DFT results

When InSb (space group Immm) is calculated with revTPSS, the energy of formation is 0.0 eV/atom. Measurements on InSb (zincblende, F-43m) find a formation enthalpy of -30.5 kJ/mol (300 K).

When Cu3Al (space group P4/mmm) (-4.5% strain along the [001] axis, no transverse cell relaxation) is calculated with PBE, the density of states within about 0.2 eV of the Fermi level is 0.296 states/eV per atom and the mean Fermi velocity is 10.10 10⁵ m/s.

When WMo2GeSi5 (space group Cm) is calculated with PBEsol, the energy of formation is -0.5 eV/atom.

When W3MoS8 (space group P-6m2) (+1.5% biaxial strain in the (0001) plane) is calculated with PBE+D3(BJ), the lattice constant a is 3.199 Å, the lattice constant c is 24.10 Å, the density is 7.027 g/cm³, the mean distance to the nearest neighbour is 2.416 Å, the shortest distance from Mo to its first shell of neighbours is 2.411 Å and the longest distance from Mo to its first shell of neighbours is 2.411 Å.